First-principles data

CsSH in I4/m by a thermal average over PBEsol's bands (fitted to HSE06's) -> electron conductivity mass m*_c 0.62 m_e
K2CuP in Cmcm by a thermal average over PBEsol's bands (fitted to HSE06's) -> electron conductivity mass m*_c 0.44 m_e
MgMoN2 in P63/mmc by a thermal average over PBEsol's bands (fitted to HSE06's, with spin-orbit coupling) -> electron conductivity mass m*_c 0.55 m_e
chalcopyrite NaPN2 in I-42d by a thermal average over PBEsol's bands (fitted to HSE06's, with spin-orbit coupling) -> electron conductivity mass m*_c 0.87 m_e